DFT results

alpha-aluminium oxide (space group R-3c), Mn in an interstitial position, charge +3, 2 unpaired electrons, no free-carrier scattering, 1e20 defects/cm³ / PBEsol (partly with r2SCAN force constants) + T-matrix and Boltzmann transport (remark: the same calculation in r2SCAN missed its lab check on dopants that give free carriers; the defect's scattering is probably a little low; leaves out scattering by the defect's spin or reorientation) / mean phonon-defect scattering rate at 2 THz (force-constant perturbation only): 2.4 ns⁻¹ / mean phonon-defect scattering rate at 3 THz (force-constant perturbation only): 12 ns⁻¹ / mean phonon-defect scattering rate at 4 THz (force-constant perturbation only): 39 ns⁻¹ / mean phonon-defect scattering rate at 6 THz (force-constant perturbation only): 220 ns⁻¹ / mean phonon-defect scattering rate at 8 THz (force-constant perturbation only): 220 ns⁻¹ / mean phonon-defect scattering rate at 12 THz (force-constant perturbation only): 250 ns⁻¹
indium(III) nitride (InN), Ti substituting for In, charge +1, no free-carrier scattering, 1e20 defects/cm³ / r2SCAN + T-matrix and Boltzmann transport (remark: this method missed its lab check on dopants that give free carriers; the defect's scattering is probably a little low) / mean phonon-defect scattering rate at 0.5 THz (force-constant perturbation only): 0.0031 ns⁻¹ / mean phonon-defect scattering rate at 1 THz (force-constant perturbation only): 0.067 ns⁻¹ / mean phonon-defect scattering rate at 1.5 THz (force-constant perturbation only): 0.50 ns⁻¹ / mean phonon-defect scattering rate at 2 THz (force-constant perturbation only): 2.2 ns⁻¹ / mean phonon-defect scattering rate at 3 THz (force-constant perturbation only): 23 ns⁻¹ / mean phonon-defect scattering rate at 4 THz (force-constant perturbation only): 38 ns⁻¹
IGZO (ZnInGaO4) (space group R3m), N substituting for O, ordered model, (3 Ga + 1 Zn)-coordinated O site, charge -1, no free-carrier scattering, 1e20 defects/cm³ / HSE06 (partly with r2SCAN force constants) + T-matrix and Boltzmann transport (remark: the same calculation in r2SCAN missed its lab check on dopants that give free carriers; the defect's scattering is probably a little low; the real, disordered material conducts heat much less well) / mean phonon-defect scattering rate at 1 THz (force-constant perturbation only): 0.087 ns⁻¹ / mean phonon-defect scattering rate at 1.5 THz (force-constant perturbation only): 0.45 ns⁻¹
gallium(III) antimonide (GaSb), Sn substituting for Sb, charge -1, no free-carrier scattering, 1e20 defects/cm³ / PBEsol (partly with r2SCAN force constants) + T-matrix and Boltzmann transport (remark: the same calculation in r2SCAN missed its lab check on dopants that give free carriers; the defect's scattering is probably a little low; the host's gap nearly or wholly closes in this functional) / mean phonon-defect scattering rate at 0.5 THz (force-constant perturbation only): 0.0099 ns⁻¹ / mean phonon-defect scattering rate at 1 THz (force-constant perturbation only): 0.38 ns⁻¹ / mean phonon-defect scattering rate at 1.5 THz (force-constant perturbation only): 19 ns⁻¹ / mean phonon-defect scattering rate at 2 THz (force-constant perturbation only): 10 ns⁻¹ / mean phonon-defect scattering rate at 3 THz (force-constant perturbation only): 0.36 ns⁻¹
β-gallia (space group C2/m), Nb substituting for Ga, octahedral Ga site, charge +1, 1 unpaired electron, no free-carrier scattering, 1e20 defects/cm³ / HSE06 (partly with r2SCAN force constants) + T-matrix and Boltzmann transport (remark: the same calculation in r2SCAN missed its lab check on dopants that give free carriers; the defect's scattering is probably a little low; leaves out scattering by the defect's spin or reorientation) / mean phonon-defect scattering rate at 1.5 THz (force-constant perturbation only): 0.47 ns⁻¹ / mean phonon-defect scattering rate at 2 THz (force-constant perturbation only): 3.3 ns⁻¹ / mean phonon-defect scattering rate at 3 THz (force-constant perturbation only): 28 ns⁻¹ / mean phonon-defect scattering rate at 4 THz (force-constant perturbation only): 46 ns⁻¹ / mean phonon-defect scattering rate at 6 THz (force-constant perturbation only): 28 ns⁻¹